First-principles data

compound; case; method; remark; initial-state Zn 1s core-level binding energy shift relative to the Zn average in the defect-free film [eV]; defect-induced initial-state shift in the Zn 1s binding energy of the same atom [eV]
low-density amorphous InGaZnO4 (4.75 g/cm³); "Zn atom (bonded to 4 O; 3.58 Å from the defect) (the lower in shift of 2 such) at interstitial H (charge -1; as H on metal; nearest metals Ga at 1.7 Å, In at 2.0 Å, In at 2.4 Å, In at 3.2 Å and Ga at 3.4 Å)"; r2SCAN; "not checked against measurements; a learned potential made the glass; usually not the lowest form at this charge; without the cell's charged background, about 0.2 eV higher per unit of positive charge; with the core hole its sign may differ"; -0.06; -0.20